Crystal; Symmetry; Case; Functional; Remark; Result
Ti2Sc2O7; I-4; -; r²SCAN+rVV10; -; CBM effective mass 4.68 m₀
NbTb3O7; Cmcm; -; r2SCAN; 4f moments left out; net spin moment 0.00 μB/atom
Ir2Co13; P-1; phosphorus interstitial defect; r2SCAN; -; "binding energy Eb of one inserted P atom -1.30 eV; change in cell volume induced by one extra phosphorus atom 11.2 Å3; change in total magnetization of the cell upon insertion of one P atom -2.17 μ_B"
BiOS; Cmce; -; r2SCAN; -; "shear modulus G 33 GPa; modulus of elasticity 87 GPa"